Calculated properties

PBE0-D3(BJ)//ωB97X-D3(BJ) gives the exchange reaction Mo(CH2CHCH2)4(g) + AlH3(g) → MoH(CH2CHCH2)3(g) + AlH2(CH2CHCH2)(g) (remark: not checked against measurements) an enthalpy change of the reaction at 298 K of 8.2 kJ/mol.
r2SCAN-D4//ωB97X-D3(BJ) gives the exchange reaction RuOF4(g) + Al(C2H5)3(g) → RuO(C2H5)F3(g) + Al(C2H5)2F(g) (remark: not checked against measurements) an enthalpy change of the reaction at 298 K of -249.5 kJ/mol.
PBE0-D3(BJ)//ωB97X-D3(BJ) gives the gas-phase ligand exchange Pt(CH3)3Cp + Si2H6 → PtH(CH3)2Cp + CH3SiH2SiH3 (remark: not checked against measurements) an enthalpy change of the reaction at 298 K of -55.3 kJ/mol.
CCSD(T)//ωB97X-D3(BJ) predicts that the gas-phase ligand exchange GaH2F + AlH3 → GaH3 + AlH2F (remark: not checked against measurements) has an enthalpy change of the reaction at 298 K of -90.5 kJ/mol.
PW6B95-D3(BJ)//ωB97X-D3(BJ) predicts that the gas-phase abstraction Ta(CH3)3Cl2 + Br → Ta(CH2)(CH3)2Cl2 + HBr (remark: the same calculation in ωB97M-V missed its lab check on transition metals' reaction enthalpies) has an enthalpy change of the reaction at 298 K of 39.7 kJ/mol.
CCSD(T)//ωB97X-D3(BJ) gives the gas-phase protolysis SiH3N(CH3)2 + CH3CH(CH3)OH → SiH3OCH(CH3)2 + HN(CH3)2 an enthalpy change of the reaction at 298 K of -41.2 kJ/mol.
ωB97M-V//ωB97X-D3(BJ) gives the gas-phase oxidative addition TaHCp2 + CH4 → TaH2(CH3)Cp2 (remark: this method missed its lab check on transition metals' reaction enthalpies; strong spin-orbit coupling is left out) an enthalpy change of the reaction at 298 K of -35.9 kJ/mol, a Gibbs free energy of reaction at 100 °C and 1 bar of 26.2 kJ/mol, a Gibbs free energy of reaction at 200 °C and 1 bar of 42.6 kJ/mol, a Gibbs free energy of reaction at 300 °C and 1 bar of 58.8 kJ/mol and a Gibbs free energy of reaction at 400 °C and 1 bar of 74.8 kJ/mol.
r2SCAN-D4//ωB97X-D3(BJ) gives the gas-phase abstraction Ti(N(CH3)2)2Cl2 + SiCl3 → Ti(N(CH3)2)2Cl + SiCl4 (remark: the same calculation in ωB97M-V missed its lab check on transition metals' reaction enthalpies) an enthalpy change of the reaction at 298 K of 14.2 kJ/mol.
r2SCAN-D4//ωB97X-D3(BJ) predicts that the gas-phase addition Mo((CH3)3CN)2Cl2 + HI → Mo((CH3)3CNH)((CH3)3CN)Cl2I (remark: not checked against measurements) has an enthalpy change of the reaction at 298 K of -76.6 kJ/mol.
PW6B95-D3(BJ)//ωB97X-D3(BJ) gives the gas-phase conversion of InCl2F to InClF2 via protonolysis by HF with release of HCl an enthalpy change of the reaction at 298 K of 58.3 kJ/mol.
PBE0-D3(BJ)//ωB97X-D3(BJ) gives the gas-phase protolysis W(OH)2Cl3 + H2O → W(OH)3Cl2 + HCl (remark: the same calculation in ωB97M-V missed its lab check on transition metals' reaction enthalpies; strong spin-orbit coupling is left out) an enthalpy change of the reaction at 298 K of 10.7 kJ/mol.
ωB97M-V//ωB97X-D3(BJ) gives the exchange reaction Hf(CH3)2I2(g) + Al(CH3)3(g) → Hf(CH3)3I(g) + Al(CH3)2I(g) (remark: not checked against measurements) an enthalpy change of the reaction at 298 K of 28.6 kJ/mol, a Gibbs free energy of reaction at 100 °C and 1 bar of 21.6 kJ/mol, a Gibbs free energy of reaction at 200 °C and 1 bar of 19.9 kJ/mol, a Gibbs free energy of reaction at 300 °C and 1 bar of 18.2 kJ/mol and a Gibbs free energy of reaction at 400 °C and 1 bar of 16.5 kJ/mol.